{"formula": "an O vacancy in amorphous InGaZnO4", "case": "168-atom sample no. 8", "xc": "HSE06 (relaxed in HSE06) + transition-state theory with r²SCAN prefactors", "remark": "a learned potential made the glass; not checked against measurements; corrected for the glass's own relaxation; a lower path may be missing", "log10 of the diffusivity's Arrhenius prefactor in cm²/s (charge +2, 100 to 400 °C)": -1.7}
{"formula": "hydrogen interstitial defect in a-In-Zn-O, In/Zn = 5/1", "case": "realization no. 4 of the 174-atom cell", "xc": "HSE06 + transition-state theory with r²SCAN prefactors", "remark": "a learned potential made the glass; the activation energy is too high, to judge by measurements", "log10 of the diffusivity's Arrhenius prefactor in cm²/s (charge +1, 100 to 400 °C)": -2.2}